Computed values

Within r²SCAN, InB$_{3}$P$_{3}$As in Cm, #8 (-1% biaxial strain parallel to (001)) is found to have a lattice constant a of 12.86 Å, a lattice constant b of 3.407 Å, a lattice constant c of 6.169 Å, a density of 4.288 g/cm³, a mean distance to the nearest neighbour of 2.058 Å and a shortest distance from In to its first shell of neighbours of 2.372 Å.
Within MACE-MPA-0 (machine-learned potential), Ca$_{3}$TeO$_{6}$ (calcium orthotellurate) in R$\bar{3}$, #148 is found to have a shear modulus (Hill average) of 59.10 GPa, a Young's modulus (Hill average) of 148.9 GPa, an elastic constant C11 of 201.9 GPa, an elastic constant C12 of 77.43 GPa, an elastic constant C13 of 50.35 GPa and an elastic constant C33 of 176.1 GPa.
Within r²SCAN, MgZrHg in P4/nmm, #129 (lattice parameters set to MgZrZn values) is found to have a bulk modulus of 110 GPa.
Fr3CuAg2Bi2 in P-1 (P-1 order with 33% unlike pairs) was studied in HSE12 (remark: doubtful: it includes the strain energy of another functional's geometry), where its energy relative to the C2/m order with 67% unlike pairs equals -0.848 meV/atom.